Computed values

Calculations on ZnH2 (space group #136) with r2SCAN yield a density of 4.40 g cm⁻³, an energy relative to the most stable decomposition products of 168 meV/atom and an E_coh per atom of 1.88 eV per atom.
Calculations on Co3Al3Si4 (space group Im-3m) with r2SCAN yield a bulk modulus K of 160 GPa.
Calculations on KZnGa3P4 (space group #156) with r2SCAN yield a V/N of 21.4 Å^3/atom.
With PBEsol, we obtain for TaWN2 (space group P-6m2) an E_f of -0.78 eV per atom.